tetragonal In₂SbBi [P4mm, No. 99] by PBE+D3(BJ) -> near-Fermi-level density of states (DOS, window half-width ≈ 0.2 eV) 0.264 states/eV per atom, Fermi-surface average of v_F 6.533 10⁵ m/s
BiP6 [C2/m], +1.5% uniaxial strain along [001] by r2SCAN -> near-Fermi-level density of states (DOS, window half-width ≈ 0.2 eV) 0.386 states/eV per atom
Sr2Ta2Ir4Ga [C2/m] by WC -> near-Fermi-level density of states (DOS, window half-width ≈ 0.2 eV) 0.507 states/eV per atom
cubic HgY [Pm3̄m, No. 221], on the lattice of MgY by revPBE -> near-Fermi-level density of states (DOS, window half-width ≈ 0.2 eV) 1.036 states/eV per atom, Fermi-surface average of v_F 3.689 10⁵ m/s
Zr2InS3 [P-3m1], at 0.5 GPa by r2SCAN -> near-Fermi-level density of states (DOS, window half-width ≈ 0.2 eV) 0.449 states/eV per atom
B2 InY [Pm3̄m, No. 221], on the lattice of MgY by optB88-vdW -> near-Fermi-level density of states (DOS, window half-width ≈ 0.2 eV) 0.583 states/eV per atom, Fermi-surface average of v_F 4.375 10⁵ m/s
hexagonal NbPI [P6̄m2, No. 187], at 1.5 GPa by optB88-vdW -> near-Fermi-level density of states (DOS, window half-width ≈ 0.2 eV) 0.631 states/eV per atom
tetragonal Zn₂LaTaN₄ [I4̄m2, No. 119] by PBEsol -> near-Fermi-level density of states (DOS, window half-width ≈ 0.2 eV) 0.027 states/eV per atom
hexagonal K₃In₃Bi₂ [P6̄m2, No. 187], on the lattice of K3Ag3Bi2 by PBEsol -> near-Fermi-level density of states (DOS, window half-width ≈ 0.2 eV) 0.494 states/eV per atom
rock salt YSe [Fm3̄m, No. 225] by r2SCAN -> near-Fermi-level density of states (DOS, window half-width ≈ 0.2 eV) 0.484 states/eV per atom, Fermi-surface average of v_F 8.762 10⁵ m/s
tetragonal La₂TiScO₆ [P4/mmm, No. 123] by PBE -> near-Fermi-level density of states (DOS, window half-width ≈ 0.2 eV) 0.404 states/eV per atom
Ti2IrCo2Al [Amm2], +0.75% biaxial strain in the (100) plane by PBEsol -> near-Fermi-level density of states (DOS, window half-width ≈ 0.2 eV) 0.747 states/eV per atom, energy difference ΔE with respect to the unstrained lattice 0.896 meV/atom, average in-plane stress (tensile positive) 1.710 GPa
TlSrWNbO6 [F-43m], on the lattice of KSrWNbO6 by PBE -> near-Fermi-level density of states (DOS, window half-width ≈ 0.2 eV) 0.249 states/eV per atom
cubic Mg₃Pd₃As₄ [P4̄3m, No. 215] by PBE (remark: doubtful) -> near-Fermi-level density of states (DOS, window half-width ≈ 0.2 eV) 0.560 states/eV per atom
L12 MnPt₃ [Pm3̄m, No. 221] by AM05 -> near-Fermi-level density of states (DOS, window half-width ≈ 0.2 eV) 0.813 states/eV per atom, near-E_F spin polarization 29.57 %, Hill shear modulus 111.2 GPa, E_Hill 291.4 GPa, c11 359.9 GPa, c12 203.0 GPa
A15 V3Ga [Pm-3n], +1% biaxial strain in the (001) plane by PBE -> near-Fermi-level density of states (DOS, window half-width ≈ 0.2 eV) 1.839 states/eV per atom, maximum spin magnetic moment on a single atom 0.000 μ_B, energy difference ΔE with respect to the unstrained lattice 1.485 meV/atom, average in-plane stress (tensile positive) 1.622 GPa
Ti4O5 [I4/m], at 12 GPa by PW91 -> near-Fermi-level density of states (DOS, window half-width ≈ 0.2 eV) 0.417 states/eV per atom
Cd3Zn2O5 [R-3m] by PBEsol -> near-Fermi-level density of states (DOS, window half-width ≈ 0.2 eV) 0.020 states/eV per atom
InNaO [P4/mmm] by rVV10 -> near-Fermi-level density of states (DOS, window half-width ≈ 0.2 eV) 0.228 states/eV per atom, Fermi-surface average of v_F 5.479 10⁵ m/s
rhombohedral Sn₂Si₃CGe₄ [R3m, No. 160], +3% biaxial strain in the (0001) plane by PW91 -> near-Fermi-level density of states (DOS, window half-width ≈ 0.2 eV) 0.088 states/eV per atom
AuCu3-type ScGa₃ by PBEsol -> near-Fermi-level density of states (DOS, window half-width ≈ 0.2 eV) 0.412 states/eV per atom
B2NSb [P3m1] by revTPSS -> near-Fermi-level density of states (DOS, window half-width ≈ 0.2 eV) 0.253 states/eV per atom, Fermi-surface average of v_F 4.783 10⁵ m/s
YCI, sheet, +0.75% uniaxial strain along a shortest lattice vector by LDA -> near-Fermi-level density of states (DOS, window half-width ≈ 0.2 eV) 0.270 states/eV per atom
cubic KCdI₃ [Pm3̄m, No. 221], at 2 GPa by WC -> near-Fermi-level density of states (DOS, window half-width ≈ 0.2 eV) 0.314 states/eV per atom